Computed values

According to r²SCAN, the bound Cl–vacancy pair, with the vacancy on the N site, in CNTi2 [I4_1/amd, no. 141] (remark: not checked against measurements; the lowest interstitial has a host atom off its site, which may take a high barrier to reach; in the undisturbed crystal it would dissolve less, bind to vacancies much more strongly and perhaps move faster; the small cell strains the interstitial, raising its energy) has a log10 of the vacancy-to-host-atom ratio at which half of the chlorine is trapped at 100 °C of -83.1, a log10 of the vacancy-to-host-atom ratio at which half of the chlorine is trapped at 400 °C of -45.8 and a log10 of the vacancy-to-host-atom ratio at which half of the chlorine is trapped at 800 °C of -28.5. At the PBEsol on rescaled r²SCAN geometries level, Cl trapped at a vacancy of Al in PtAl2 [Fm-3m] (remark: not checked against measurements; the lowest interstitial has a host atom off its site, which may take a high barrier to reach; in the undisturbed crystal it would dissolve less, bind to vacancies much more strongly and perhaps move faster) shows a log10 of the vacancy-to-host-atom ratio at which half of the chlorine is trapped at 100 °C of -9.9, a log10 of the vacancy-to-host-atom ratio at which half of the chlorine is trapped at 400 °C of -5.3 and a log10 of the vacancy-to-host-atom ratio at which half of the chlorine is trapped at 800 °C of -3.2. According to RPBE on rescaled r²SCAN geometries, the bound Cl–vacancy pair, with the vacancy on the C site, in tantalum hemicarbide (Ta2C) [P-3m1, no. 164] (remark: not checked against measurements; the lowest interstitial has a host atom off its site, which may take a high barrier to reach; in the undisturbed crystal it would dissolve less, bind to vacancies more strongly and perhaps move faster) has a log10 of the vacancy-to-host-atom ratio at which half of the chlorine is trapped at 100 °C of -43.8, a log10 of the vacancy-to-host-atom ratio at which half of the chlorine is trapped at 400 °C of -24.0 and a log10 of the vacancy-to-host-atom ratio at which half of the chlorine is trapped at 800 °C of -14.7. According to r²SCAN, the bound Cl–vacancy pair, with the vacancy on the Zr site, in zirconium diboride (ZrB2) [P6/mmm, no. 191] (remark: not checked against measurements) has a log10 of the vacancy-to-host-atom ratio at which half of the chlorine is trapped at 100 °C of -98.7, a log10 of the vacancy-to-host-atom ratio at which half of the chlorine is trapped at 400 °C of -55.4 and a log10 of the vacancy-to-host-atom ratio at which half of the chlorine is trapped at 800 °C of -35.3.